α-cristobalite SiO2(101) with 4.9 single silanols per nm², band of the C-C stretch of CH bonded to two C and Ru (mixed with the bend of CH bonded to two C and Ru; C-C stretch of CH2 bonded to two C; the higher in wavenumber of 2 such; one mode per cell) at the reacting site before the step O-Ru(EtCp)* + N2H4 → O-Ru(NHNH2)* + EtCpH (earlier: Ru(EtCp)(dmpd) binds at O-H and loses dmpd as Hdmpd; dmpd = 2,4-dimethylpentadienyl), 1.6 nm² cell by r²SCAN+rVV10 → ⟨d⟩ of the stretching bonds 1.439 angstrom, Cartesian interatomic force constant along the bond 26.6 eV/Å², share of the assigned vibration in the band 32 %